InGaZnO4 (space group R3m) doped with 3.1×10²¹ cm⁻³ W on 25% of the In sites, periodically doped crystal, Ga and Zn segregated by layer, neutral dopants, cell held at the pristine r2SCAN size and shape, no spin-orbit interaction by HSE06 on r2SCAN geometries (remark: not checked against measurements; dopant states pin the Fermi level, so the carrier count is an estimate) → fraction of the conduction band edge state on tungsten 16 %, difference in conduction band edge energy between spin channels (minority minus majority) -0.113 eV
tetragonal SnO2 (P42/mnm) with 6.25% of the Sn atoms replaced by W (1.7×10²¹ cm⁻³), periodic dopants in the neutral charge state, lattice vectors of the r2SCAN-relaxed undoped host, spin-orbit effects omitted by TASK on r2SCAN geometries (remark: not checked against measurements; dopant states pin the Fermi level, so the carrier count is an estimate) → fraction of the conduction band edge state on tungsten 2.0 %, difference in conduction band edge energy between spin channels (minority minus majority) 0.039 eV
InGaZnO4 (R3m) with W on 11.1% of the In sites (1.4×10²¹ cm⁻³), crystal with Ga and Zn in separate layers, periodic array of neutral dopants, at the undoped r2SCAN lattice, site symmetry m, no spin-orbit coupling by TASK on r2SCAN geometries (remark: not checked against measurements; dopant states pin the Fermi level, so the carrier count is an estimate) → fraction of the conduction band edge state on tungsten 14 %, difference in conduction band edge energy between spin channels (minority minus majority) 0.181 eV
β-Ga2O3 (C2/m) with 4.17% W occupancy of the Ga sublattice (N_W = 1.6×10²¹ cm⁻³), charge-neutral periodic doping, site bonded to 6 oxygen atoms, cell fixed to the undoped r2SCAN lattice, dopant site symmetry m, no spin-orbit interaction by LAK on r2SCAN geometries (remark: not checked against measurements; dopant states pin the Fermi level, so the carrier count is an estimate) → fraction of the conduction band edge state on tungsten 8.2 %, difference in conduction band edge energy between spin channels (minority minus majority) 0.029 eV
InGaZnO4 (R3m) with W on 11.1% of the Ga sites (1.4×10²¹ cm⁻³), crystal with Ga and Zn in separate layers, periodic array of neutral dopants, at the undoped r2SCAN lattice, site symmetry m, no spin-orbit coupling by LAK on r2SCAN geometries (remark: not checked against measurements; another form is close in energy, and other methods may prefer it) → fraction of the conduction band edge state on tungsten 1.3 %, difference in conduction band edge energy between spin channels (minority minus majority) 0.035 eV
SnO2 (P42/mnm) with W on 3.12% of the Sn sites (8.6×10²⁰ cm⁻³), periodic array of neutral dopants, at the undoped r2SCAN lattice, no spin-orbit coupling by r²SCAN (remark: not checked against measurements) → fraction of the conduction band edge state on tungsten 3.3 %, difference in conduction band edge energy between spin channels (minority minus majority) -0.020 eV
InGaZnO4 (space group R3m) with 6.25% W substitution on the In sublattice (7.7×10²⁰ cm⁻³), crystal with Ga and Zn in separate layers, periodic array of neutral dopants, at the undoped r2SCAN lattice, site symmetry 3m, no spin-orbit coupling by LAK on r2SCAN geometries (remark: not checked against measurements; its carriers are neither clearly free nor bound) → fraction of the conduction band edge state on tungsten 6.1 %, difference in conduction band edge energy between spin channels (minority minus majority) 0.063 eV
W-doped In2O3 (Ia-3, 6.25% of In sites substituted, 1.9×10²¹ cm⁻³), periodically repeated neutral dopants, site with 6 O neighbors and point symmetry 2, r2SCAN lattice constants of the pristine host, no SOC by TASK on r2SCAN geometries (remark: not checked against measurements; another form is close in energy, and other methods may prefer it) → fraction of the conduction band edge state on tungsten 3.1 %, difference in conduction band edge energy between spin channels (minority minus majority) 0.099 eV